Simulation summary

At the HSE06 level, a neutral Pd-on-Cu antisite (5-fold site) in La2PdCu3As4 (P-4m2) (30-atom cell, from the pure elements) (remark: doubtful: it includes the strain energy of another functional's geometry) shows a defect formation energy of -0.7 eV. At the BEEF-vdW level, Laᵢ[0] in La₂Cu₆P₃ (P31m, No. 157) (33-atom cell, from the pure elements) (remark: doubtful: it includes the strain energy of another functional's geometry) shows a defect formation energy of 4.3 eV. According to SCAN+rVV10, the (100) surface of YSc2ZrSb2 (I4mm) (4.2 Å film) (remark: doubtful: it includes the strain energy of another functional's geometry) has an E_surf of 1.4 J/m2. According to r2SCAN, AuTlBr₄ (C2/m, No. 12) has a calculated direct gap Eg,dir of 1.020 eV. According to HSE06, a neutral Si interstitial in BaPd6Si4 (P-6m2) (33-atom cell) has an electronic DOS in a window of about ±0.4 eV centered on the Fermi energy of 0.315 states/eV per atom. At the HSE06 level, the (11-20) facet of MgHfAs₂ (R-3m, No. 166) (11.4 Å film) shows a calculated direct gap Eg,dir of 0.366 eV. According to LDA (VWN), Sc_Ta in TaS₂ (R-3m, No. 166) (25% Sc) has an electronic DOS in a window of about ±0.4 eV centered on the Fermi energy of 0.328 states/eV per atom. At the HSE06 level, Ba₂Sr₇ (P-3m1, No. 164) shows a calculated electronic band gap of 0.0 eV. According to PBEsol, a neutral Cu-on-Zr antisite in ZrAuCu4 (F-43m) (24-atom cell, from the pure elements) has a defect formation energy of 2.6 eV. According to PET-MAD-S 1.6 (machine-learned potential), the (010) surface of MgZn2O3 (Pmn21) (9.6 Å film) has an E_surf of 1.5 J/m2. At the r2SCAN+SOC level, V_Zr[0] (site 1 of 4) in Zr₂B (R3m, No. 160) (24-atom cell) shows an electronic DOS in a window of about ±0.4 eV centered on the Fermi energy of 0.743 states/eV per atom. According to HSE06, ordered Nb₅Mo₀.₅W₀.₅ (C2/m, No. 12) (remark: doubtful: it includes the strain energy of another functional's geometry) has a formation energy per atom of 0.0 eV/atom.